First-principles data

When TiNb2B6 (R-3m) is calculated with DFT (PBEsol) (remark: doubtful), the DOS near EF (about ±0.4 eV) is 0.252 states/eV per atom and the alloy formation enthalpy from the P6/mmm parent compounds TiB₂ and NbB₂ is -19.89 meV/atom. We ran GFN1-xTB (tight binding) on titanium diselenide (Pbcn, No. 60) (remark: doubtful: it relaxed to a cell whose proportions differ from the given one's by over 8%) and found that its DOS near EF (about ±0.4 eV) is 1.704 states/eV per atom.